First-principles data

Crystal	Space group	Case	Functional	Remark	Surface energy [J/m^2]
WMo3Te8	R3m	(11-20) surface	r2SCAN+rVV10	perhaps lowered by a distortion	0.98
hexagonal Ti3Mn3GaGe2	No. 189	(20-21)-oriented surface	r²SCAN	-	1.84
cubic Li2CdSi	No. 216	(331)-oriented surface	r2SCAN+rVV10	may be polar	0.87
TlSbTe2	R-3m	(10-17) surface	r2SCAN+rVV10	-	0.34
monoclinic CaFeScO4	No. 11	(10-1)-oriented surface	r2SCAN+U	-	1.40
cubic Rb2Pd	No. 225	(110)-oriented surface	r²SCAN	-	0.18
ReGaSi	P4/nmm	(001) surface	r²SCAN	-	1.77
tetragonal Mg3Sb2	No. 142	(114)-oriented surface	r²SCAN	-	0.54
cubic YMgAu4	No. 216	(331)-oriented surface	r²SCAN	-	0.86
hexagonal YNiAs	No. 194	(10-13)-oriented surface, non-spin-polarized	PBEsol	-	1.55
cubic SnS2	No. 227	(311)-oriented surface	r2SCAN+rVV10	-	0.56
Ge5Te6	Cc	(100) surface	r²SCAN	-	0.16